Computed values

1. Rb2AgRhH6 (P-3m1): WC ΔEf -0.35 eV atom⁻¹